First-principles data

hexagonal ScGaCu2O4 (space group P-6m2, hexagonal), 2/2 superlattice
functional: PBEsol
bulk modulus: 154 GPa

trigonal ordered NbS0.5Se1.5 (space group P3m1, trigonal)
functional: r2SCAN+D3(BJ)
lowest Γ-point phonon frequency excluding acoustic modes (imaginary reported as negative): 27.96 cm-1

rhombohedral K2RbBiF6 (space group R3, rhombohedral), (11-20) in-plane biaxial strain of +3%
functional: r2SCAN
unit-cell parameter c: 16.68 Å
density ρ: 3.807 g cm⁻³
average nearest-neighbor distance: 2.388 Å
shortest K–neighbor distance in the first coordination shell: 2.617 Å
longest K bond length in the first coordination shell: 2.756 Å
strain perpendicular to the (11-20) plane: -3.091 %

monoclinic CaPdBr5 (space group C2/c, monoclinic)
functional: HSE06
theoretical energy gap: 0.0 eV

cubic Ba2Au (space group Fm-3m, cubic)
functional: LDA
density of states N(E) averaged over approximately EF ± 0.2 eV: 1.110 states/eV per atom
Fermi velocity averaged over the Fermi surface: 4.183 10⁵ m/s

trigonal Ba2SCl2 (space group P-3m1, trigonal)
functional: r2SCAN+D3(BJ)
remark: doubtful
hole eff. mass (directional harmonic avg.): 3.513 m₀

trigonal ordered MgPb2Se2.5Te0.5 (space group P3m1, trigonal)
functional: HSE06
theoretical energy gap: 1.5 eV

trigonal MgCd3Zn2S6 (space group P3m1, trigonal)
functional: r2SCAN
density ρ: 4.128 g cm⁻³
average nearest-neighbor distance: 2.424 Å
cell parameter a: 4.006 Å
unit-cell parameter c: 19.81 Å
average of the 4 shortest interatomic distances from the S site: 2.464 Å